Formula & Case & Theory & Remark & Shortest Mo–Mo bond [Å] & Maximum Mo–Mo bond length [Å] & d(Mo–C_ads) [Å] & d(Mo–S_ads) [Å] \\
\hline
bare Mo(110) surface & surface Mo atom (bonded to 10 Mo, and to C and S of the adsorbate; 0.2 Å above the adsorbate-free surface's top heavy atom) beside reacted thiophene (rearranged), at a coverage of 0.89/nm² & r²SCAN+rVV10 & other products may be lower & 2.70 & 3.21 & 2.19 & 2.45 \\